DFT results

DFT-PBE gives the (001) surface of LuN in Fm-3m (9.5 Å film) an EA of 2.97 eV. DFT-HSE06 predicts that silver substituting for gold (2-fold site) in Au2P3 in C2/m (1/12 substitution) has a calculated ε(lowest unoccupied) − ε(highest occupied) of 0.189 eV. DFT-PBE gives Ba4S3O in Pm-3m an electron effective mass of 0.45 m_0. TPSS predicts that Pb substituting for Pt in L12 Fe3Pt in Pm-3m (12.5% Pb) has an average DOS within approximately ±0.4 eV of the Fermi level of 1.055 states/eV per atom, a spin polarization near the Fermi level of -45.96 %, a total magnetic moment per cell of 65.03 μ_B and a max. atomic spin moment ms of 2.628 μ_B. r2SCAN+SOC predicts that yttrium substituting for sodium in NaTh3 in Pm-3m (1/8 substitution) has an average DOS within approximately ±0.4 eV of the Fermi level of 1.345 states/eV per atom. r2SCAN+rVV10 predicts that a (100) slab of ScTaRu2Si2 in Pmn2_1 (4.0 Å thick film) (remark: doubtful: it includes the strain energy of another functional's geometry) has a surface energy γ of 2.50 J/m2. DFT-PBEsol gives the (11-20) surface of AlB2-type HfB2 in P6/mmm (6.3 Å film) a mean distance to the closest neighbouring atom of 1.986 Å, a film thickness measured between the outermost atomic centers of 4.818 Å and a smallest interatomic separation of 1.743 Å. DFT-PBEsol predicts that a (010) slab of ordered PtGe0.5Si0.5 in P2_1/m (3.6 Å thick film) has a work function φ of 4.89 eV. PET-MAD-S 1.6+D3(BJ) (machine-learned potential) predicts that tin substituting for gallium in Cu2InGaSe4 in I-4 (1/4 substitution) has a substitution energy E_sub of 1.34 eV. DFT-PBE gives indium substituting for lead in PbSnTe2 in Pmma (with 25% indium) an average DOS within approximately ±0.4 eV of the Fermi level of 0.209 states/eV per atom. DFT-PBEsol predicts that CaZn4Cu in Cmmm has an average DOS within approximately ±0.4 eV of the Fermi level of 0.394 states/eV per atom. DFT-PBE gives a (010) slab of monoclinic hafnium(IV) oxide in P2_1/c (10.3 Å thick film) an ionization potential of 3.60 eV.